Calculated properties

When a random distribution of P on the Si sublattice of tetragonal tungsten disilicide (space group I4/mmm) (12.2 per 100 lattice sites, or 18% of the Si sites, atoms at rest, averaged over directions) is calculated with r2SCAN + Kubo-Greenwood on PBEsol geometries (remark: not checked against measurements; over 15% unsure, as the sampled cells differ; the extrapolation to zero broadening is over 20% unsure; the host has few or slow carriers, so it may be off severalfold), the ρ_res is 30.8 μΩ cm and the residual resistivity per unit defect concentration is 2.5 μΩ cm per % of sites.
We ran HISS on a-HfO2/a-InGaZnO4 interface with a nearby oxygen vacancy (1.8 Å into the amorphous HfO2 from interface 1, at a site bonded to 3 Hf) (remark: one site in one model; shallow levels aren't counted; a lower structure may be missing) and found that its stable charge state across the a-InGaZnO4 band gap is 2 e.
When Mo(C2H5)F adsorbed on Mo(110) is calculated with RPBE//rev-vdW-DF2 (remark: the same calculation in rev-vdW-DF2 missed its lab check), the formation energy referenced to solid Mo and gas-phase CH4, HF and H2 is 1.01 eV.
We ran PBEsol ΔSCF on r2SCAN+rVV10 geometries on a C atom (in C4H11HfN2; bonded to 2 H, N and Hf) of the adsorbed product of the step O-Hf(NMe2)3* → O-Hf(NMe2)(NMeCH2)* + HNMe2 (earlier: Hf(NMe2)4 binds at O-H and loses NMe2 as HNMe2) on HfO2(-111) (monoclinic, hydroxylated, 2.3 terminal OH nm⁻² + 2.3 bridging OH nm⁻²) (coverage 0.76 per nm²) (remark: its lab check passed, but had no case like this; the product may have lower forms) and found that its C 1s BE (vs. E_vac of the adsorbate-free surface, one-point calibration to experiment) is 288.67 eV.